Computed values

At the CHGNet 0.3.0 (machine-learned potential) level, monoclinic TaNbPt2Pd8 in C2/m (+3% axial strain in the [100] direction) shows a strain energy of 2.411 meV per atom and a σ_uniaxial (tensile > 0) of 1.605 GPa.
According to PBEsol, orthorhombic Mg2SnGeN4 in Pmn2_1 (-1% axial strain in the [100] direction) has a strain energy of 0.940 meV per atom and a σ_uniaxial (tensile > 0) of -2.369 GPa.